First-principles data

| formula | system | functional | remark | energy relative to the polar Pca21 phase [meV per formula unit] |
|---|---|---|---|---|
| tetragonal ZrO₂ in P42/nmc with non-compensating O vacancies at 3.12% of the O sites | stress-free, Zr32O62 cell | HSE06 on r2SCAN+rVV10 geometries | the same calculation in r2SCAN+rVV10 missed its lab check | 23.3 |
| non-polar orthorhombic (Pbcn) HfO2 with Si on 12.5% of the cation sites, with the dopants filling adjacent cation planes in turn, normal to the polar phase's a axis | stress-free, Hf28Si4O64 cell | DFT (r2SCAN) | not checked against measurements | -8.5 |
| non-polar orthorhombic (Pbcn) HfO2 with Zr on 25% of the cation sites, with the dopants filling adjacent cation planes in turn, normal to the polar phase's b axis | stress-free, Hf24Zr8O64 cell | DFT (r2SCAN) | not checked against measurements | 33.3 |
| Hf₀.₅Zr₀.₅O₂ + 12.5 at.% Al + 12.5 at.% Ta (cation basis), orthorhombic Pbca, antipolar | stress-free, one quasi-random Hf12Zr12Al4Ta4O64 cell | r2SCAN+rVV10 | not checked against measurements | 20.4 |
| P21/c Hf₀.₅Zr₀.₅O₂ with 12.5% of the cations replaced by C | stress-free, one quasi-random Hf14Zr14C4O64 cell | r2SCAN+rVV10 | not checked against measurements | -26.7 |
| monoclinic (P21/c) Hf0.5Zr0.5O2 with Bi on 18.8% of the cation sites and compensating vacancies on 4.69% of the O sites | stress-free, one quasi-random Hf13Zr13Bi6O61 cell | r2SCAN+rVV10 | not checked against measurements | 23.6 |
| Zr-doped m-HfO₂ (P21/c, 75% of cation sites) with layer-by-layer dopant filling of adjacent cation planes normal to the polar phase's c axis | stress-free, Zr24Hf8O64 cell | HSE06 on r2SCAN+rVV10 geometries | not checked against measurements | -63.7 |
| antipolar orthorhombic (Pbca) HfO2 with Pb on 3.12% of the cation sites and compensating vacancies on 1.56% of the O sites | stress-free, one quasi-random Hf31PbO63 cell | DFT-PBEsol | not checked against measurements | -13.1 |
| vacancy-compensated antipolar Pbca-Hf₀.₅Zr₀.₅O₂ (6.25 cation% Al, 3.12 cation% Ge, 1.56% of O sites vacant) | stress-free, one quasi-random Zr15Hf14Al2GeO63 cell | DFT (LDA) | not checked against measurements | 9.8 |
| antipolar orthorhombic (Pbca) ZrO2 with Ga on 3.12% of the cation sites and F on 1.56% of the anion sites | stress-free, one quasi-random Zr31GaO63F cell | DFT (LDA) | not checked against measurements | -8.4 |
| monoclinic (P21/c) Hf0.5Zr0.5O2 with La on 3.12% of the cation sites, Al on 3.12% of the cation sites and compensating vacancies on 1.56% of the O sites | stress-free, one quasi-random Hf15Zr15LaAlO63 cell | DFT-PBEsol | not checked against measurements | -38.5 |
| N-doped m-Hf₀.₅Zr₀.₅O₂ (P21/c), 6.25% of anion sites substituted, with 3.12% compensating O vacancies | stress-free, one quasi-random Hf16Zr16O58N4 cell | r2SCAN+rVV10 | not checked against measurements | -40.5 |